First-principles data

In5N4P in R3m by r²SCAN => formation energy per atom -0.03 eV atom⁻¹
ZrAu in P4/nmm by PBEsol => density of states within about 0.2 eV of the Fermi energy 0.522 states/eV per atom, average band velocity magnitude at EF 4.859 10⁵ m/s, ħω_p (directional average) 4.553 eV, ħω_p,ab 4.748 eV, c-axis unscreened plasma energy 4.136 eV, direction-averaged resistivity scaling figure of merit (ρ0λ) 13.03 10⁻¹⁶ Ω m²
SrPdCd4 in P-6m2 by optB86b-vdW => atomic volume 23.4 A^3/atom
KRbS in P4_2/mmc by PET-OMAD-S (machine-learned potential) => formation energy per atom -1.05 eV atom⁻¹